[LDA (VWN)] (111) L12 MnPt3 surface (Pm-3m, #221), thickness t = 9.1 Å: magnetic moment = 1.08 μB/atom
[LDA] VSnS4 (P2/m, #10), two-dimensional (2D) nanosheet, layer count 1: magnetic moment = 0.11 μB/atom
[PBEsol] Be2MnCo (Fm-3m, #225): magnetic moment = 0.76 μB/atom
[PBE] iron monoaluminide (FeAl) (Pm-3m, #221): magnetic moment = 0.36 μB/atom
[PBEsol] pyrophanite (manganese metatitanate) (R-3, #148) (remark: not the ground state): magnetic moment = 1.00 μB/atom
[rev-vdW-DF2] Cr2F3Cl3 (R3, #146), two-dimensional (2D) nanosheet, layer count 1: magnetic moment = 0.75 μB/atom
[AM05] Hf3VO8 (C2/m, #12): magnetic moment = 0.08 μB/atom
[r2SCAN] Fe6CoPtPd2Ni2 (Cm, #8): magnetic moment = 1.80 μB/atom
[PBE] Cs2NiO2 (I4/mmm): magnetic moment = 0.40 μB/atom
[r2SCAN+rVV10] VNbO4 (Imm2, #44): magnetic moment = 0.33 μB/atom
[LDA] (0001) CoNi3 surface (P63/mmc, #194), thickness t = 4.0 Å: magnetic moment = 0.92 μB/atom
[r2SCAN+rVV10] Co3Ge2 (P-6m2, #187): magnetic moment = 0.54 μB/atom
[PBE] vanadium(III) oxide bromide (VOBr), two-dimensional (2D) nanosheet: magnetic moment = 0.67 μB/atom
[r2SCAN] (010) B27 iron monoboride surface, thickness t = 4.4 Å: magnetic moment = 1.05 μB/atom
[PBE] cobalt metal (Co) (Fm-3m, #225), (111)-oriented surface, thickness t = 8.1 Å: magnetic moment = 1.70 μB/atom
[LDA] (110) CoFe surface (Pm-3m, #221), thickness t = 11.7 Å: magnetic moment = 2.14 μB/atom